First-principles data

We ran r²SCAN with HSE06 band edges on a Mn substitutional on Y in yttrium cyanamide (space group R-3c) and found that its acceptor ionization energy (0/1-) is 2.02 eV and its (0/1-) defect level below the bottom of the conduction band is 3.21 eV.

We ran HSE06 on vanadium replacing gallium in Ga1 La1 O5 Sr2 (space group No. 69) and found that its (2+/1+) defect level above the top of the valence band is 1.98 eV, its (2+/1+) defect level below the bottom of the conduction band is 3.01 eV, its (1+/0) defect level above the top of the valence band is 2.92 eV, its donor ionization energy (1+/0) is 2.07 eV, its acceptor ionization energy (0/1-) is 3.93 eV and its (0/1-) defect level below the bottom of the conduction band is 1.06 eV.

When H_i in Ge1 Te4 Y4 (space group No. 12) is calculated with HSE06, the (1+/0) defect level above the top of the valence band is 0.17 eV and the donor ionization energy (1+/0) is 0.00 eV.

When N_Se in Cu1 Ga1 Se3 Zn1 (space group No. 8) (at (0.16, 0, 0.42), Wyckoff 2a) is calculated with HSE06, the acceptor ionization energy (0/1-) is 0.04 eV and the (0/1-) defect level below the bottom of the conduction band is 1.15 eV.

We ran r²SCAN+rVV10 with HSE06 band edges on As_Se in Se2 Si1 (space group No. 14) (4e (0.42, 0.17, 0.4)) and found that its (1+/0) defect level above the top of the valence band is 0.30 eV, its acceptor ionization energy (0/1-) is 1.54 eV and its (0/1-) defect level below the bottom of the conduction band is 1.54 eV.

We ran DD-RSH-CAM on Si_Ga in Ga1 Ge1 N1 Sr2 (space group No. 11) and found that its (1+/0) defect level above the top of the valence band is 0.49 eV and its donor ionization energy (1+/0) is 0.02 eV.

When Cl_O in Cd1 K2 O2 (space group No. 60) is calculated with HSE06, the (1+/0) defect level above the top of the valence band is 2.67 eV and the donor ionization energy (1+/0) is 0.06 eV.

We ran HSE06 on F_i in 4H-SiC and found that its (1+/1-) defect level above the top of the valence band is 0.94 eV and its (1+/1-) defect level below the bottom of the conduction band is 2.20 eV.

When Zn_In in H1 In1 O4 Se1 (space group No. 2) (lattice site 2i, frac. coords [0.31, 0.69, 0.49]) is calculated with HSE06 (remark: further charges may be stable), the (2+/1+) defect level above the top of the valence band is 0.48 eV, the (2+/1+) defect level below the bottom of the conduction band is 4.69 eV, the (1+/1-) defect level above the top of the valence band is 1.10 eV and the (1+/1-) defect level below the bottom of the conduction band is 4.07 eV.

When Hf on Si's site in HfSnSi2O7 (space group C2) is calculated with r²SCAN with HSE06 band edges (remark: further charges may be stable), the (0/2-) defect level above the top of the valence band is 3.03 eV and the (0/2-) defect level below the bottom of the conduction band is 1.13 eV.

We ran DD-RSH-CAM on Al_Ti in N2 O3 Ti3 (space group No. 63) (Wyckoff position 4c at (0, 0.2, 0.25)) (remark: further charges may be stable) and found that its acceptor ionization energy (0/1-) is 0.48 eV and its (0/1-) defect level below the bottom of the conduction band is 2.76 eV.

When V_Zn in As1 P1 Si1 Zn1 (space group No. 24) is calculated with r²SCAN with HSE06 band edges (remark: further charges may be stable), the (2+/2-) defect level above the top of the valence band is 0.26 eV and the (2+/2-) defect level below the bottom of the conduction band is 1.56 eV.

We ran r²SCAN on the Ga_Si–V_Si center in c-Si (remark: at or just beyond a band edge in HSE06) and found that its (1-/2-) defect level above the top of the valence band is 1.00 eV.

When interstitial Ag in AgTaO3 (space group R-3c) is calculated with r²SCAN with HSE06 band edges (remark: further charges may be stable), the (2+/1+) defect level above the top of the valence band is 1.58 eV and the (2+/1+) defect level below the bottom of the conduction band is 1.79 eV.

We ran r²SCAN+rVV10 with HSE06 band edges on Ni on Be's site in K4BeP2 (space group R-3m) (remark: further charges may be stable) and found that its acceptor ionization energy (0/1-) is 1.78 eV and its (0/1-) defect level below the bottom of the conduction band is 0.11 eV.

When Ga on Ca's site in CaGa2S4 (space group Fddd) (site 8a at 0.12 0.12 0.12) is calculated with r²SCAN with HSE06 band edges, the (1+/0) defect level above the top of the valence band is 1.37 eV, the donor ionization energy (1+/0) is 2.58 eV, the acceptor ionization energy (0/1-) is 1.56 eV and the (0/1-) defect level below the bottom of the conduction band is 2.39 eV.